At the hybrid DFT (HSE06) level, ordered Sn0.5Ge0.5Se2 (Cmmm) shows a formation energy per atom of -0.02 eV per atom.

According to r2SCAN+D3(BJ), K2NiF4-type dicalcium silicate has a formation energy per atom of -3.25 eV per atom. When Ca2SiO4 (β, P21/c) is measured, the formation enthalpy is -2307.5 kJ/mol.

According to DFT (r2SCAN), ScNb4Cu (P4/mmm) has a formation energy per atom of 0.12 eV per atom.

At the PET-OMat-S (machine-learned potential) level, KRhS2 (P-3m1) shows a formation energy per atom of -0.77 eV per atom.